r²SCAN gives cubic VLi<sub>3</sub>Te<sub>4</sub> [P-43m] a lowest optical phonon at the zone centre (negative if imaginary) of 27.63 cm⁻¹. HISS+SOC gives MgZr3 [P-6m2] a lowest optical phonon at the zone centre (negative if imaginary) of 59.39 cm⁻¹. PET-OMat-S (machine-learned potential) gives rhombohedral PtNiBr<sub>6</sub> [R-3] (remark: not the ground state) a lowest optical phonon at the zone centre (negative if imaginary) of 48.22 cm⁻¹. HSEsol gives cubic ZnCuAgSc [F-43m] a lowest optical phonon at the zone centre (negative if imaginary) of 99.14 cm⁻¹. r²SCAN predicts that Sr2GaBiO6 [C2/m] has a lowest optical phonon at the zone centre (negative if imaginary) of 74.85 cm⁻¹. r²SCAN+D3(BJ) predicts that monoclinic tellurium disulfide [C2] (+6.75% [001]/[010] shear strain) (remark: doubtful: it relaxed to a cell whose proportions differ from the given one's by over 8%) has a lowest optical phonon at the zone centre (negative if imaginary) of 125.1 cm⁻¹. GGA-PBEsol predicts that trigonal IrTlTe<sub>2</sub> [P-3m1] (at the lattice parameters of KIrTe<sub>2</sub>) has a lowest optical phonon at the zone centre (negative if imaginary) of 32.34 cm⁻¹. r²SCAN gives MgZnHgO3 [P2/m] (+2% uniaxial strain along [001], other dimensions held) a lowest optical phonon at the zone centre (negative if imaginary) of 66.44 cm⁻¹, a mean electronic relative permittivity of 5.599 and a long-wavelength refractive index (mean over directions) of 2.366. GGA-PBEsol gives orthorhombic InKS<sub>3</sub> [Cmc2<sub>1</sub>] a lowest optical phonon at the zone centre (negative if imaginary) of -39.79 cm⁻¹. r²SCAN predicts that triclinic AuKSe<sub>2</sub>O<sub>8</sub> [P-1] (at the lattice parameters of RbAuSe<sub>2</sub>O<sub>8</sub>) has a lowest optical phonon at the zone centre (negative if imaginary) of 36.63 cm⁻¹, a mean electronic relative permittivity of 3.161 and a long-wavelength refractive index (mean over directions) of 1.778. LDA predicts that tetragonal Si<sub>5</sub>CGe<sub>4</sub> [I-4m2] has a lowest optical phonon at the zone centre (negative if imaginary) of 80.11 cm⁻¹. SevenNet-l3i5+D3(BJ) (machine-learned potential) gives trigonal TeP<sub>2</sub>O<sub>6</sub>F<sub>2</sub> [P-3] a lowest optical phonon at the zone centre (negative if imaginary) of -43.04 cm⁻¹. GGA-PBEsol gives orthorhombic Ta<sub>2</sub>Nb<sub>2</sub>CN<sub>2</sub> [Imm2] a lowest optical phonon at the zone centre (negative if imaginary) of 115.7 cm⁻¹, an electron-phonon coupling constant λ of 0.755 and an electrons' mean free path at 300 K of 3.594 nm. SG4 predicts that tetragonal TaMgN<sub>2</sub> [I4<sub>1</sub>/amd] has a lowest optical phonon at the zone centre (negative if imaginary) of 122.8 cm⁻¹. MACE-MPA-0 (machine-learned potential) predicts that tetragonal GaYOSe<sub>2</sub> [P4/nmm] (at the lattice parameters of YInOSe<sub>2</sub>) has a lowest optical phonon at the zone centre (negative if imaginary) of -103.6 cm⁻¹. MACE-MPA-0 (machine-learned potential) predicts that tetragonal Sn<sub>2</sub>Ag<sub>5</sub> [P4/mmm] has a lowest optical phonon at the zone centre (negative if imaginary) of 49.89 cm⁻¹. r²SCAN gives CsAlS2 [Ama2] a lowest optical phonon at the zone centre (negative if imaginary) of 28.70 cm⁻¹, a mean electronic relative permittivity of 2.995 and a long-wavelength refractive index (mean over directions) of 1.731. r²SCAN predicts that tetragonal Ga<sub>2</sub>SiSe [I-42d] (+0.5% equibiaxial strain in (100)) has a lowest optical phonon at the zone centre (negative if imaginary) of 74.17 cm⁻¹, a mean electronic relative permittivity of 11.08 and a long-wavelength refractive index (mean over directions) of 3.329. vdW-DF3-opt1 gives orthorhombic MgLi<sub>2</sub>Br<sub>4</sub> [Cmmm] (+2.25% [100]/[001] shear strain) a lowest optical phonon at the zone centre (negative if imaginary) of 72.90 cm⁻¹. GGA-PBEsol predicts that B3As2Sb [P3m1] (-0.75% biaxial strain in the (10-10) plane) has a lowest optical phonon at the zone centre (negative if imaginary) of 97.53 cm⁻¹, a mean lattice thermal conductivity at 300 K of 326.6 W/(m K), a lattice thermal conductivity across the c axis at 300 K of 398.4 W/(m K), a lattice thermal conductivity along the c axis at 300 K of 183.0 W/(m K) and a mean lattice thermal conductivity at 300 K with a single isotope of each element of 386.0 W/(m K). r²SCAN+D3(BJ) gives monoclinic Zr<sub>2</sub>SnS<sub>2</sub>Se<sub>4</sub> [C2] (at the lattice parameters of SnPt<sub>2</sub>S<sub>2</sub>Se<sub>4</sub>) a lowest optical phonon at the zone centre (negative if imaginary) of 45.55 cm⁻¹. GGA-PBEsol predicts that tetragonal NiZrSi [P4/nmm] has a lowest optical phonon at the zone centre (negative if imaginary) of 144.8 cm⁻¹, a resistivity from phonons at 300 K (in the basal plane) of 21.06 μΩ cm, a resistivity from phonons at 300 K (along c) of 37.77 μΩ cm, an electron-phonon coupling constant λ of 0.192 and an electrons' mean free path at 300 K of 8.179 nm. GGA-PBEsol gives monoclinic AgBaSi<sub>2</sub>P<sub>3</sub> [P2<sub>1</sub>/m] (at the lattice parameters of BaCuSi<sub>2</sub>P<sub>3</sub>) a lowest optical phonon at the zone centre (negative if imaginary) of 51.00 cm⁻¹. PET-OMat-S (machine-learned potential) predicts that tetragonal Pd<sub>2</sub>YMg [P4/mmm] has a lowest optical phonon at the zone centre (negative if imaginary) of 92.15 cm⁻¹. GGA-PBEsol gives trigonal SrGeTeO<sub>6</sub> [P312] a lowest optical phonon at the zone centre (negative if imaginary) of 123.9 cm⁻¹, a mean lattice thermal conductivity at 300 K of 8.445 W/(m K), a lattice thermal conductivity across the c axis at 300 K of 10.30 W/(m K), a lattice thermal conductivity along the c axis at 300 K of 4.726 W/(m K) and a mean lattice thermal conductivity at 300 K with a single isotope of each element of 8.579 W/(m K). HSE gives 2H-silver (+0.75% [11-20]/[0001] shear strain) a lowest optical phonon at the zone centre (negative if imaginary) of 69.66 cm⁻¹. Stillinger-Weber (force field) predicts that tetragonal ordered HgS<sub>0.6</sub>Te<sub>0.4</sub> [I-4m2] has a lowest optical phonon at the zone centre (negative if imaginary) of 34.64 cm⁻¹. SevenNet-l3i5 (machine-learned potential) predicts that orthorhombic PdV<sub>5</sub> [Cmmm] (uniaxial [001] strain of -0.75%) has a lowest optical phonon at the zone centre (negative if imaginary) of -56.34 cm⁻¹. r²SCAN gives ilmenite-type zinc metastannate [R-3] a lowest optical phonon at the zone centre (negative if imaginary) of 118.4 cm⁻¹, a mean electronic relative permittivity of 4.254, a long-wavelength refractive index (mean over directions) of 2.062 and a birefringence (extraordinary less ordinary index) of -0.071. HSE gives tetragonal IrNb<sub>4</sub> [I4/m] a lowest optical phonon at the zone centre (negative if imaginary) of 113.7 cm⁻¹. r²SCAN+D3(BJ)-ATM gives trigonal InSrO<sub>6</sub>I [P312] a lowest optical phonon at the zone centre (negative if imaginary) of 97.31 cm⁻¹, a mean electronic relative permittivity of 3.207, a long-wavelength refractive index (mean over directions) of 1.791 and a birefringence (extraordinary less ordinary index) of -0.146. HSE predicts that trigonal Sn<sub>2</sub>NiAuPd [P3m1] has a lowest optical phonon at the zone centre (negative if imaginary) of 60.94 cm⁻¹.